Computed values

The point defect v_Pt^× in Mg24Pt16Zn9 (R3m, #160) (Pt-rich) was studied in GGA-PBEsol, where its formation energy E_f equals 0.12 eV. Ni6Ga2O9 (P-31m, #162) was studied in r2SCAN+U, where its theoretical density equals 6.50 g cm⁻³. La3BiO4Se3 (Amm2, #38) was studied in r²SCAN, where its net magnetization equals 0.00 μ_B/atom. Within r2SCAN+rVV10, Sr3As4Te4 (Pmn21, #31) is found to have a shear modulus μ of 14.6 GPa and a Young's modulus of elasticity of 37.9 GPa. Within HSE, Mg15CdO16 (Cmmm) is found to have an atomic volume of 9.5 A^3/atom. Within r²SCAN, Ba8Ru7O24 (P3m1) is found to have a shear modulus μ of 61 GPa and a Young's modulus of elasticity of 157 GPa. Within r²SCAN, Li2ScInO4 (I-4m2, #119) is found to have a net magnetization of 0.00 μ_B/atom. InSn2Te2Br (Cmcm) was studied in r2SCAN+rVV10, where its atomic volume equals 31.4 A^3/atom.